Simulation summary

- hydroxylated ZnO(101̄0) surface of wurtzite with 3.0 terminal OH, 3.0 bridging OH and 3.0 H₂O molecules per nm², Zn atom (in C2H5Zn; bonded to C, and to 2 O of the surface) of the adsorbed product of the step O-H* + ZnEt2 → O-ZnEt* + C2H6, coverage 0.75 per nm²: r2SCAN ΔSCF on r2SCAN+rVV10 geometries (remark: its lab check passed, but had no case like this; its calibration, in a metal, may not carry over; the product may have lower forms) Zn 2p3/2 binding energy (referenced to the vacuum level of the adsorbate-free surface, calibrated to one measured line) 1026.69 eV